r²SCAN shifted to the HSE06 gap gives triclinic K<sub>2</sub>Cu<sub>3</sub>(SeO<sub>3</sub>)<sub>4</sub> (space group P-1) an index of refraction at 589 nm along a principal axis tilted 6° from b of 1.78, a principal refractive index at 589 nm (axis nearly normal to the ab plane) of 1.89 and a RI at 589 nm (vibration direction 12° from a) of 1.95.